DFT results

[r2SCAN+rVV10] β-Si3N4(0001) with surface densities of 6.0 nm⁻² for NH2 and 6.0 nm⁻² for NH, band of the C-C stretch of CH3 bonded to C (mixed with the Si-N stretch of NH bonded to Hf and Si; N-C stretch of CH2 bonded to C and N; the lower in wavenumber of 2 such; one mode per cell) at the reacting site before the step N-Hf(NH2)(NEtMe)2* + NH3 → N-Hf(NH2)2(NEtMe)* + HNEtMe (earlier: Hf(NEtMe)4 binds at N-H and loses NEtMe as HNEtMe, then NH3 replaces the grafted group's NEtMe with NH2, releasing HNEtMe), 1.5 nm² surface cell (remark: not checked against measurements): IR band intensity per simulation cell (electric field along the surface normal) = 40 km/mol
[HSE] diamond cubic Si [Fd-3m], Bi on Si's site, charge 0, spin 1/2, about Td symmetry, nucleus: Si with 4 Si at 2.36 Å, 4.48 Å from the atom with the most spin, mean of 6 alike (remark: the cell is far too small for this state): ∫(ρ↑ − ρ↓) dV over the atom's Voronoi cell = 0.003 electrons, s-orbital spin population in the atom's PAW sphere = 0.003 electrons
[r2SCAN on HSE06 geometries] sapphire (aluminum(III) oxide), Al-site Os, charge +3, spin 1, about C1 symmetry, nucleus: Al with 6 O at 1.79 to 2.10 Å, 2.92 Å from the atom with the most spin (remark: the isotropic part lacks core polarization): ²⁷Al isotropic hyperfine coupling constant = 8.71 MHz, b(²⁷Al) = (A∥ − A_iso)/2 = 1.16 MHz
[RPBE//r2SCAN+rVV10] initially clean Co(0001) after adsorption of 4.8 H atoms per nm², reaction 1/2 H2(g) → H(surface), 0.63 nm² supercell (remark: r2SCAN+rVV10 missed its lab check): average reaction energy from zero to this coverage = -0.37 eV, mean ΔE_rxn from 1.6 nm⁻² up to this coverage = -0.37 eV
[r2SCAN+rVV10] 3/4-ML F-covered GaN(0001) (ML = one F per top Ga), etch step *GaF2 + *N + HF(g) + H2O(g) → *GaF2-F + *N-H + H2O(g), where F is shared with Ga (HF splitting its H-F bond over GaF2 and N, with H2O as the proton's relay), 1.05 nm² supercell (remark: the polar slab has an unscreened field): ΔZPE for co-adsorbing both reactant molecules prior to reaction = 0.21 eV
[r2SCAN+rVV10] short-circuited W(110)/Pca2_1-ZrO2(001)/W(110) heterostructure, 8 cation planes thick, bcc W strained to fit the film, abrupt single-domain model, polarization counted from cubic fluorite, with 1 O removed for each outermost cation at its top interface, polarized toward the top interface (remark: not checked against measurements): out-of-plane internal field E_int in the film (positive if parallel to the polarization) = -5.1 MV/cm
[HSE06 on r2SCAN geometries] unsupported ML h-BN, one impact of a neutral 50 eV Ar atom, incident at 75° from the normal, on a line that passes 1.75 Å from N at the top and 1.78 Å from B at the top, slab at 0 K, at the moment of the greatest force on the projectile (remark: not checked against measurements; one trajectory, not a mean): E_pot relative to the resting slab plus the isolated projectile = 2.98 eV
[one-shot HSE06 on r2SCAN+rVV10 orbitals and geometries] free-standing (100)-cut slab of CaF₂-type CeO2 (Fm-3m) containing 6 cation planes, under +2% biaxial strain, clean surfaces (remark: this method missed its lab check; the k-mesh can miss a band edge): ionisation energy from the bulk band edge (mean of both faces) = 7.93 eV
[r2SCAN+rVV10] SiH2Cl2 on AlN(10-10) with every top Al capped by one OH and every top N capped by one H, molecular adsorption, coverage 1.08 nm⁻² (remark: the surface is metastable, as it has a lower form): net QTAIM charge of the adsorbate = 0.02 e, E_vac(after adsorption) − E_vac(before adsorption) = 0.83 eV
[r²SCAN] amorphous In-Ga-Zn oxide (In:Ga:Zn = 2:1:3), O atom (bonded to 1 In and 3 Zn; 3.72 Å from the defect) at interstitial H (charge -1; as H on metal; nearest metals Zn at 1.7 Å, In at 1.9 Å, Zn at 2.9 Å, Zn at 3.4 Å and Ga at 3.5 Å) (remark: not checked against measurements; a learned potential made the glass; usually not the lowest form at this charge; includes a lasting rearrangement of the glass; without the cell's charged background, about 0.2 eV higher per unit of positive charge; with the core hole its sign may differ): O 1s binding energy shift without final-state effects, relative to the O average in the defect-free film = 0.19 eV, initial-state oxygen 1s core-electron binding energy minus that of the same atom without the defect = 0.13 eV
[rev-vdW-DF2] the reaction (CH3)2NNH2* → CH3N(CH2)NH2* + H* on Ru(0001) precovered with 2.5 acac per nm², 1.59 nm² cell, acac: acetylacetonate: length of the breaking C-H bond in the transition state = 1.46 Å, rigid-slab imaginary frequency at the first-order saddle point, given as a positive number = 979 cm^-1, transition-state net Bader charge of the adsorbate = 0.09 e, zero-point energy contribution to the forward activation barrier = -0.15 eV
[HSE06 ΔSCF on r2SCAN geometries] α-quartz silicon(IV) oxide [P3_221], defect pair of Cu in an interstitial position and Si-site Al, charge 0, atom: Cu with 4 O at 1.96 to 2.45 Å, part of the defect (remark: such values missed their lab check, which had only other elements): ΔEB(Cu 2p) relative to Cu_i (q = +1) = -1.45 eV
[HSE] monoclinic hafnium(IV) oxide [P2_1/c], defect pair of Hf-site Zr and Hf-site In, charge 0, spin 1/2, about C1 symmetry, nucleus: O with 2 Hf at 2.03 to 2.08 Å and 1 In at 2.09 Å, 2.72 Å from the atom with the most spin: isotropic ¹⁷O HFCC = -6.54 MHz, anisotropic ¹⁷O hyperfine coupling constant b (A∥ = a + 2b) = -5.38 MHz, ¹⁷O CQ = -2.58 MHz, quadrupolar asymmetry parameter ηQ = 0.73, ∫(ρ↑ − ρ↓) dV over the atom's Voronoi cell = 0.030 electrons, s-orbital spin population in the atom's PAW sphere = 0.001 electrons
[HSE06 ΔSCF on r2SCAN+rVV10 geometries] hydroxylated anatase TiO2 (001) facet with 4.7 singly coordinated OH groups per nm², surface O atom (bonded to 2 Ti; 1.4 Å below the adsorbate-free surface's top heavy atom) beside intact adsorbed butanal, areal coverage of 0.78 per square nanometer (remark: the real surface's full reconstruction is left out; at best metastable, as a reacted form is lower; a bond of the surface opens): EB(O 1s) (adsorbate-free surface E_vac = 0, calibrated to one experimental line) = 535.67 eV, O 1s CLS relative to the substrate component = -0.09 eV
[r2SCAN+rVV10] a free-standing (100) film of 6 cation layers cut from polar orthorhombic (Pca21) ZrO2, polar axis c, 1×2 cell, bare, doped with 2 Nd for Zr and 1 O vacancy per 51 Å² cell, dopants in the outermost cation layer (remark: not checked against measurements; the doped film is only metastable): E_sol(Nd), hexagonal Nd2O3 consumed, monoclinic ZrO2 released = -0.123 eV per Nd, change in the vacuum level difference across the slab relative to the undoped slab (surface closer to the dopants minus surface farther away) = -1.56 eV
[r²SCAN] amorphous oxide with a metal composition of In:Ga:Zn = 1:3:6, O atom (bonded to 2 Ga and 1 Zn; 3.17 Å from the defect) at interstitial H (charge -1; as H on metal; nearest metals Zn at 1.7 Å, Ga at 1.9 Å, Ga at 2.8 Å, In at 2.8 Å and Zn at 2.9 Å) (remark: not checked against measurements; a learned potential made the glass; usually not the lowest form at this charge; without the cell's charged background, about 0.2 eV higher per unit of positive charge; with the core hole its sign may differ): O 1s binding energy shift without final-state effects, relative to the O average in the defect-free film = 0.27 eV, initial-state oxygen 1s core-electron binding energy minus that of the same atom without the defect = 0.00 eV
[HSE06 (partly with r2SCAN force constants) + T-matrix and Boltzmann transport] rhombohedral IGZO (ZnInGaO4) [R3m], In-site Ti, ordered model, q = +1, n_def = 1×10²⁰ cm⁻³, T = 300 K, BTE-RTA without phonon-carrier scattering (remark: the same calculation in r2SCAN missed its lab check on dopants that give free carriers; the defect's scattering is probably a little low; the real, disordered material conducts heat much less well): phonon MFP at 50% thermal conductivity accumulation = 190 nm
[DD-r2SCAN] hafnium zirconate (HfZrO4) [Pc], Hf-site Fe, N↑ − N↓ equivalent to 5 μB at q = +1 and 6 μB at q = 0 (remark: the same atoms are lower as another defect; the spin is unsure; the host also self-traps holes; such values missed their lab check): vertical photoionization energy for hole emission from charge state +1 = 2.13 eV
[PBE0-D3(BJ)//ωB97X-D3(BJ)] gas-phase abstraction Ti(CH3CH(CH3)O)4 + OH → Ti(CH3CH(CH2)O)(CH3CH(CH3)O)3 + H2O (remark: the same calculation in ωB97M-V missed its lab check on activation energies): enthalpy barrier at 298 K with respect to the free reactants on the doublet potential energy surface = -36.2 kJ mol⁻¹
[transition-state theory with Eckart tunneling on PW6B95-D3(BJ)//ωB97X-D3(BJ)] the gas-phase abstraction Ir(cod)Cp + OH → Ir(cyclo[CH2CH2CHCHCH2CHCHCH])Cp + H2O, cod: 1,5-cyclooctadiene (remark: not checked against measurements; overstated, as the saddle lies below the reactants): log10(k∞/cm³ molecule⁻¹ s⁻¹) at 100 °C = -10.0, log10(k∞/cm³ molecule⁻¹ s⁻¹) at 200 °C = -10.6, log10(k∞/cm³ molecule⁻¹ s⁻¹) at 300 °C = -11.1, log10(k∞/cm³ molecule⁻¹ s⁻¹) at 400 °C = -11.3
[DD-PBE0 on HSE06 geometries] zinc-blende GaAs [F-43m], Zn on Ga's site next to a vacancy of As, charge -1, spin 1/2, about Cs symmetry, nucleus: Ga with 3 As at 2.49 Å, with the most spin (remark: this charge is never the stable one; the isotropic part lacks core polarization): A_iso(⁶⁹Ga) = 2005 MHz, Ga-69 dipolar hyperfine constant A_dip (A∥ = A_iso + 2A_dip) = 61.3 MHz
[transition-state theory on r2SCAN+rVV10] single Pb_ad on clean NiSi(010) (standard Pnma setting, b shorter than a and c) (remark: this method missed its lab check on barriers; probably depends on the cell's size; the thin slab distorts; the surface is metastable, as it has a lower form): single-path hopping rate in the second most favorable direction at 25 °C = 5.8 s⁻¹, single-path hopping rate in the second most favorable direction at 100 °C = 1200 s⁻¹, single-path hopping rate in the second most favorable direction at 250 °C = 480000 s⁻¹, single-path hopping rate in the second most favorable direction at 400 °C = 1.3e+07 s⁻¹
[r2SCAN + T-matrix] zinc-blende AlAs [F-43m], interstitial O, neutral (remark: not checked against measurements; rough, as an atom is too loosely held to be harmonic): lowest phonon scattering resonance frequency (sharp or broad) from phase-shift analysis = 0.56 THz
[DD-RSH-CAM] ferroelectric LiTaO3 [R3c], Fe on Ta's site: nearest-neighbour distance dNN of Fe (neighbour: O), charge +5 = 1.88 Å, off-centre displacement of the Fe atom at charge +5 = 0.26 Å, nearest-neighbour distance dNN of Fe (neighbour: O), charge +4 = 1.79 Å, off-centre displacement of the Fe atom at charge +4 = 0.33 Å, nearest-neighbour distance dNN of Fe (neighbour: O), charge +3 = 1.82 Å, off-centre displacement of the Fe atom at charge +3 = 0.38 Å
[LC-ωPBE-D3(BJ)/SMD//B3LYP-D4] aqueous cleavage of the Si-Si bond of SiH2-SiH2 in the ring SiH2(SiH2)4 (a cluster model of amorphous silicon) by water, microsolvated by 3 additional waters, in pure water, direct adduct-free channel (remark: this method missed its lab check): Gibbs free energy of the reactant complex relative to the separated reactants at 25 °C = 20.3 kJ mol⁻¹, relative Gibbs energy of transition state 1 with respect to the separated reactants, Si-O bond forming, Si-Si bond breaking and 2 H transfers, at 25 °C = 125.3 kJ mol⁻¹, relative Gibbs energy ΔG of the intermediate (bond cleaved, incoming group bound to the central atom, 25 °C, separated reactants as zero) = 115.5 kJ mol⁻¹, ΔG‡ of TS2 (2 H transfers) measured from the separated reactants at 25 °C = 110.5 kJ mol⁻¹, free energy of the product complex with respect to the isolated reactants at 25 °C = -42.9 kJ mol⁻¹
[HSE] monoclinic zirconium(IV) oxide, defect pair of Zr-site Mg and O-site C, ground-state structure at each charge state q (remark: the supercell may bias an open shell's anisotropy; not checked against measurements): P_min (q = 0), lowest principal value of the elastic dipole tensor Pij (P > 0 for expansion) = -4.4 eV, intermediate principal elastic dipole component, charge 0 (sign convention: positive = expansive) = -1.4 eV, largest principal value of the elastic dipole tensor in charge state 0 (positive for lattice expansion) = 6.4 eV
[ωB97X-D3(BJ)] reactant-side complex (gas-phase protolysis, Al(C2H5)2(NH2) + NH3 → Al(C2H5)(NH2)2 + C2H6), calculated as a singlet: Al–C separation for the bond that undergoes scission in the reaction = 1.98 Å, Al-C MBO (bond broken on reaction) = 0.99, H–N separation for the bond that undergoes scission in the reaction = 1.02 Å, H-N MBO (bond broken on reaction) = 0.96, aluminum–nitrogen distance for the bond that the reaction forms = 2.08 Å, aluminum-nitrogen bond order from Mayer analysis for the bond that the reaction forms = 0.48
[harmonic transition-state theory on rev-vdW-DF2] step in which adsorbed Al(CH3)2ClF and adsorbed RuF4 react to give adsorbed Ru(CH3)F4 and adsorbed Al(CH3)ClF on Al/Ru-terminated RuAl(110) (remark: this method missed its lab check on barriers; only an estimate, as no saddle converged; further bonds break past the saddle): log10 kb (s⁻¹ per site, unit coverages) at 300 °C = 2.3
[transition-state theory on rev-vdW-DF2 with r2SCAN+rVV10's prefactor] one sulfur atom adsorbed on a 1T-phase HfS2 monolayer (remark: the same calculation in r2SCAN+rVV10 missed its lab check on barriers): single-path hopping rate in the most favourable direction at 25 °C = 6600 s⁻¹, single-path hopping rate in the most favourable direction at 100 °C = 470000 s⁻¹, single-path hopping rate in the most favourable direction at 250 °C = 6.1e+07 s⁻¹, single-path hopping rate in the most favourable direction at 400 °C = 9e+08 s⁻¹
[rev-vdW-DF2] elementary step HCOOH* → COOH* + H* on PF3-covered Ir(111) with 2.9 preadsorbed PF3 per nm², supercell area of 1.03 nm² (remark: not checked against measurements): ΔEr (each adsorbed species calculated separately) = -0.72 eV
[r2SCAN+rVV10] aniline adsorbed on zinc-blende ZnS(110), with one H2S for each top Zn, a third of them split into SH and H, molecular adsorption, coverage 0.82 nm⁻² (remark: not checked against measurements; at best metastable, as a reacted form is lower in r2SCAN+rVV10): energy of adsorption, negative when adsorption is favorable = -0.62 eV
[harmonic transition-state theory on optB88-vdW//rev-vdW-DF2] reaction AlCl* → Al* + Cl* on Al-terminated D023-ZrAl3(110) (remark: the same calculation in rev-vdW-DF2 missed its lab check on barriers): log₁₀ of the forward rate constant kf (s⁻¹) at 200 °C = 9.5, log₁₀ of the forward rate constant kf (s⁻¹) at 300 °C = 10.0, log₁₀ of the forward rate constant kf (s⁻¹) at 400 °C = 10.3, log10 kb (s⁻¹ per site, unit coverages) at 300 °C = 7.5, log10 of the probability of reaction per surface impingement from the gas at 300 °C = 0.0